| crystal | space group | system | functional | remark | result | observed |
|---|---|---|---|---|---|---|
| GaAlNP | P222_1, no. 17 | - | PET-OMAD-S (machine-learned potential) | - | shear modulus (Hill average) 63.51 GPa; Young's modulus (Hill average) 161.4 GPa; highest zone-centre vibration of the computed cell 552.6 cm⁻¹; Poisson's ratio (Hill average) 0.271; Vickers hardness (empirical estimate) 9.589 GPa; longitudinal speed of sound in a polycrystal 7.199 km/s | - |
| HfN | P6_3/mmc, no. 194 | (10-10) surface plane, 8.1 Å thin film | WC | doubtful: it includes the strain energy of another functional's geometry | surface energy 2.36 J/m2 | - |
| BiSbSeTe2 | R3m, no. 160 | - | PBE+D3(BJ) | - | bulk modulus 39 GPa | - |
| Ta2AsP | P-6m2, no. 187 | - | SevenNet-l3i5 (machine-learned potential) | - | volume 16.9 Å³/atom | - |
| Li3NbS4 | P-43m, no. 215 | As_S center, 1-in-16 replacement | r2SCAN | - | calculated widest gap near the Fermi level 2.036 eV; calculated gap between filled and empty levels 0.000 eV | - |
| HfTiC2 | P4/mmm | - | PBEsol | - | energy of formation -0.88 eV/atom | - |
| wurtzite ZnSe | P63mc | (10-10) surface, 7.0 Å film | LDA | - | electron affinity 4.18 eV | ZnSe (F-43m): electron affinity 3.9 eV |
| Hf4ZrN5 | R-3m, no. 166 | V_N^{0} center (site 2 of 3), 40-atom supercell, elemental reference states | PBEsol | doubtful | defect formation energy 3.46 eV | - |
| Co3NiSi8 | Pm-3m, no. 221 | Ni_Co^{0} center, 24-atom supercell, elemental reference states | PBE | - | defect formation energy 0.20 eV | - |
| GaAlPSb | P3m1, no. 156 | (11-20) surface plane, 4.1 Å thin film | PBEsol | - | surface energy 0.46 J/m2 | - |
| InBNP | P3m1, no. 156 | (11-20) surface plane, 5.1 Å thin film | HSE03 | - | ionization energy 5.29 eV | - |
| TiGeSi | F222, no. 22 | (110) surface plane, 8.4 Å thin film | PBEsol | - | work function 4.07 eV | - |
| Ge2Si | P3m1 | As substituting for Si (site 1 of 2), under +4.5% of biaxial strain in the (0001) plane ({111} on the underlying cubic axes), 1 in 8 | LDA | doubtful: it includes the strain energy of another functional's geometry | substitution energy 0.02 eV | - |
| monoclinic RbTaO3 | - | - | PBEsol | - | mean distance from Rb to its 4 nearest neighbours 2.794 Å | - |
| Ti3Sn | Cmcm, no. 63 | (001) surface plane, 9.4 Å thin film | PBE | - | density of states within about 0.2 eV of the Fermi level 1.372 states/eV per atom | - |
| HfTiN2 | P4/mmm, no. 123 | Cl_N center (next to 4 Hf and 2 Ti), doped at 1 in 16, biaxially strained by +2% in the (001) plane | PBE | - | density of states within about 0.4 eV of the Fermi level 0.419 states/eV per atom | - |
| HfTa2Si6 | C222, no. 21 | (001) surface plane, 13.3 Å thin film | PBEsol | - | work function 4.23 eV | - |
| Gd3InN | Pm-3m | - | PBE | - | energy of formation -0.96 eV/atom | - |
| body-centered cubic Au | - | (111) surface plane, 13.1 Å thin film | PBEsol | - | calculated band gap 0.00 eV | bulk Au (Fm-3m): band gap 0 eV (a metal, no gap) |
| SrCa3Zn2N4 | Amm2, no. 38 | - | PW91 | doubtful: it includes the strain energy of another functional's geometry | energy of mixing from Ca2ZnN2 and Sr2ZnN2 in the I4/mmm structure 22.62 meV/atom | - |
| Pt | Fm-3m, no. 225 | (001) surface plane, 9.9 Å thin film | PBE+rVV10L | - | density of states within about 0.2 eV of the Fermi level 1.843 states/eV per atom | - |
| TiNbRu2 | P4/mmm, no. 123 | (110) surface plane, 4.3 Å thin film | PBE | doubtful: it includes the strain energy of another functional's geometry | surface energy 2.25 J/m2 | - |
| InGaPAs | P3m1, no. 156 | (11-20) surface plane, 4.1 Å thin film | HSEsol | - | ionization energy 6.02 eV | - |
| TaNb2CN2 | Immm, no. 71 | Ta_Nb^{0} center, 30-atom supercell, elemental reference states | PBE | doubtful: the cells may differ in a second way, such as a distortion that only some of them made, so their differences needn't come from the stated change | defect formation energy 0.09 eV | - |